Calculated properties

MoReSe4, ultrathin sheet, uniaxial Δa/a_0 = +1.5%, with a the shortest lattice vector by optB88-vdW -> density of states within about 0.2 eV of the Fermi level 0.540 states/eV per atom
V3FeSi4 in R3, on the lattice of Mn3FeSi4 by GGA-PBE -> density of states within about 0.2 eV of the Fermi level 0.611 states/eV per atom
monoclinic ZrHfCN in Cm, #8, +3% equibiaxial strain in (010) by GGA-PBEsol -> density of states within about 0.2 eV of the Fermi level 0.265 states/eV per atom
CsCl-type LiAg in Pm-3m by r²SCAN -> density of states within about 0.2 eV of the Fermi level 0.273 states/eV per atom
rhombohedral Ir4Cd in R-3m, #166, +1.5% equibiaxial strain in (0001) by vdW-DF -> density of states within about 0.2 eV of the Fermi level 1.028 states/eV per atom, energy relative to the unstrained cell 11.09 meV/atom, mean in-plane stress, positive in tension 6.601 GPa
AuIn3 in C2/m by DFT-LDA -> density of states within about 0.2 eV of the Fermi level 0.416 states/eV per atom
In4N2PSb in Cm, +1% biaxial strain in the (001) plane by BLYP -> density of states within about 0.2 eV of the Fermi level 0.211 states/eV per atom
cubic HgI in Fm-3m, #225 by rSCAN -> density of states within about 0.2 eV of the Fermi level 0.574 states/eV per atom, mean Fermi velocity 6.917 10⁵ m/s
rhombohedral Hf2Ti2C3N in R3m, #160, ε_[1-100] = +0.8%, uniaxial by GGA-PBE -> density of states within about 0.2 eV of the Fermi level 0.187 states/eV per atom, energy relative to the unstrained cell 0.954 meV/atom, uniaxial stress, positive in tension 3.468 GPa
orthorhombic Ti2NbMo3 in Cmmm, #65, +2.4% equibiaxial strain in (001) by GGA-PBE -> density of states within about 0.2 eV of the Fermi level 0.996 states/eV per atom
rhombohedral Co2PtCu4 in R3m, #160, -2.4% equibiaxial strain in (0001) by GGA-PBE -> density of states within about 0.2 eV of the Fermi level 0.740 states/eV per atom, spin polarisation near the Fermi level -56.47 %, largest spin moment on one atom 1.670 μB
rhombohedral Al2NP in R-3m, #166 by DFT-LDA -> density of states within about 0.2 eV of the Fermi level 0.200 states/eV per atom, mean Fermi velocity 8.487 10⁵ m/s